DFT results

| Crystal | Symmetry | Case | Functional | Result |
|---|---|---|---|---|
| triclinic Rb₂CrSnCl₆ | P1̄ | - | r2SCAN+rVV10 | theoretical direct band gap 1.58 eV |
| hexagonal CaCuAs | P6₃/mmc | - | r2SCAN+rVV10 | formation energy per atom -0.95 eV/atom |
| trigonal CoNi₃Al₂ | P3̄m1 | - | r²SCAN | atomic volume 11.3 Å³ per atom |
| rhombohedral Li₃LuO₃ | R3̄ | - | HSEsol | atomic volume 10.2 Å³ per atom |
| rhombohedral AlCrCl₆ | R3 | double counting: following, kelvin: 600 | PBEsol+DMFT at 600 K | minimum of the magnetic-ion character at the VBM and at the CBM (DMFT, 0 if gapless or if the gap is set by a wide band) 67 %; site-averaged persistent magnetic moment μ_Cr in DMFT 3.1 μB |
| orthorhombic TlGaSb₂O₈ | Imm2 | - | r2SCAN+rVV10 | atomic volume 11.8 Å³ per atom |
| hexagonal NaNb₃Se₆ | P6̄2m | - | r2SCAN+rVV10 | formation energy per atom -1.10 eV/atom |
| LaInBr4 | P2/c | - | optB86b-vdW | net spin moment 0.00 μB per atom |
| TmPd2In | Fm-3m | - | GGA-PBE | ρ 10.76 g/cm3; decomposition energy ΔEd (compound minus competing phases) -42 meV atom⁻¹; DOS at EF 0.48 per eV per atom |
| hexagonal VCrGeC | P6₃mc | - | r²SCAN | maximum local magnetic moment 1.89 μB; saturation magnetic polarisation Js 0.00 T; Fermi-level spin polarization magnitude 0.0 %; E(lowest non-FM order) − E(FM) -7 meV per magnetic atom |
| tetragonal BaCu₂P₄ | I4/mmm | - | r²SCAN | net spin moment 0.00 μB per atom |
| tetragonal CaRh₂As₂ | I4/mmm | no spin | r²SCAN | formation energy per atom -0.84 eV/atom |